Calculated properties

formula, symmetry, theory, electronic part of the relative permittivity at the r²SCAN level, experiment
PdCl3, C2/c, DFT (r2SCAN), 13.22, -
NaLi2AlF6, "R3, No. 146", DFT (r2SCAN), 1.89, -
β-ZnP2O6, -, DFT (r2SCAN), 2.53, -
NaCaBe2F7, "Pna21, No. 33", DFT (r2SCAN), 1.87, -
Tl2BaTe2, "R-3m, No. 166", DFT (r2SCAN), 8.82, -
CaC2, I4/mmm, DFT (r2SCAN), 3.73, -
Cs2TlSbCl6, Fm-3m, DFT (r2SCAN), 4.10, -
Li3TaO4, P63mc, DFT (r2SCAN), 2.93, -
Rb2AgAlC6, "Pmm2, No. 25", DFT (r2SCAN), 3.11, -
RaLuCuSe3, "Cmcm, No. 63", DFT (r2SCAN), 6.63, -
ilmenite-type TiSnO3, R-3, DFT (r2SCAN), 5.72, -
CsWOF5, Cm, DFT (r2SCAN), 2.29, -
Na2Cu2ZrS4, "C2/m, No. 12", DFT (r2SCAN), 7.75, -
BaSO4, F-43m, DFT (r2SCAN), 2.58, -
KBO2, "R-3c, No. 167", DFT (r2SCAN), 2.32, -
LiF, "P63/mmc, No. 194", DFT (r2SCAN), 1.86, LiF (Fm-3m): electronic permittivity 1.93 (290 K)